Calculations on Fe3N (triiron nitride) in P-6m2, no. 187 with HLE17 yield a total magnetic moment per atom of 1.65 μB/atom. Experiment gives Fe3N (ε, P6322) a saturation moment per atom of 1.49 μB (298 K). Calculations on SbNiF6 in R-3, no. 148 (at 4.5 GPa) with r2SCAN yield a total magnetic moment per atom of 0.14 μB/atom. With r2SCAN, we obtain for Nd2Ni4AlSi3 in P-4m2 a total magnetic moment per atom of 0.66 μB/atom. With HSE06, we obtain for YMn3Ga9 in C2/m (+3% uniaxial strain along [001], other dimensions held) a total magnetic moment per atom of 0.73 μB/atom.